First-principles data

| Formula | Case | Method | Remark | Infrared intensity per cell for polarization perpendicular to the surface [km/mol] |
|---|---|---|---|---|
| OH-terminated α-cristobalite SiO₂(101) with 4.9 single Si-OH groups per nm² | band of the O-H stretch of weakly hydrogen-bonded OH bonded to Si (the higher in wavenumber of 2 such; 2 modes per cell) at the reacting site before the step O-SiMe3* + AlMe3 → O-AlMe2* + SiMe4 (earlier: SiMe3(NMe2) binds at O-H and loses NMe2 as HNMe2), 1.6 nm² cell | DFT (PBEsol) | not checked against measurements | 0.4 |